Calculated properties

LDA run on Mg1 Se2 Zn1 [R3m], +2.4% equibiaxial strain in (101̄0) finished: hole mass (harmonic mean over directions) = 0.314 m_e
r²SCAN run on NbRh2Zn [I4/mmm] finished: calculated band gap = 0.00 eV
r²SCAN run on Cd5 Se3 Te3 Zn1 [P3m1] finished: lattice constant a = 4.430 Å, lattice constant c = 21.83 Å, density = 5.582 g/cm³, mean distance to the nearest neighbour = 2.656 Å
mBEEF run on Al1 B4 Mg1 [P6/mmm] finished: formation energy = -0.17 eV/atom
HISS+SOC run on Ca5Ga4Ge [P4/mmm], on the lattice of Ca5Ga4Sn finished: calculated band gap = 0.00 eV
PET-OMat-S (machine-learned potential) run on I4 K2 Pb1 [Imma] finished: bulk modulus = 13 GPa
PBEsol run on Zn2TeSe [P-4m2] finished: volume = 25.1 Å³/atom
PET-MAD-S 1.6 (machine-learned potential) run on Cu1 F6 Rb1 [R3̄] finished: volume = 15.0 Å³/atom
HSE06 run on Al1 Mn1 Ni5 [P4/mmm] (remark: not the ground state; doubtful: it relaxed to a cell whose proportions differ from the given one's by over 8%) finished: formation energy = -0.08 eV/atom
r²SCAN run on Ag1 Au1 Ba2 In1 [Imm2], +2.4% uniaxial deformation along [010] finished: volume = 31.4 Å³/atom
r²SCAN run on Pt2Mo-type VNi2 [Immm], +1.5% shear strain between [010] and [100] finished: mean distance to the nearest neighbour = 2.483 Å, shortest distance from V to its first shell of neighbours = 2.495 Å, longest distance from V to its first shell of neighbours = 2.521 Å
r²SCAN+SOC run on Ag4 Al1 Mg3 [I4/mmm], keeping the Mg₃Pd₄Al lattice finished: density of states within about 0.2 eV of the Fermi level = 0.199 states/eV per atom
r²SCAN run on Fe3 In1 [P6₃/mmc], ferromagnetic alignment finished: density of states within about 0.2 eV of the Fermi level = 0.504 states/eV per atom, spin polarisation near the Fermi level = -35.90 %, largest spin moment on one atom = 2.733 μB
r²SCAN run on Cu5Al2 [I4/mmm], at 2.5 GPa finished: volume = 12.0 Å³/atom
HSE06+BSE run on SiAs2O7 [P63/m], on the lattice of SiP2O7 finished: binding energy of the lowest direct exciton = 0.910 eV, energy of the lowest bright exciton = 5.073 eV, refractive index at 589 nm with excitons = 1.824
PET-OMat-S (machine-learned potential) run on TaNb10 [C2/m] finished: lowest optical phonon at the zone centre (negative if imaginary) = 69.68 cm⁻¹